DFT results

the study of a defect in HSE06 (with r²SCAN+rVV10's lattice and size correction) run on Ga₅O₆N in C2/m, point defect Hᵢ finished: formation energy of interstitial H⁺ at the valence-band top, from H2 gas, by HSE06 = -2.16 eV
the study of a defect in HSE06 (with r²SCAN+rVV10's lattice and size correction) run on HgCaF₄ in P4/mmm, point defect Hᵢ finished: formation energy of interstitial H⁺ at the valence-band top, from H2 gas, by HSE06 = -2.37 eV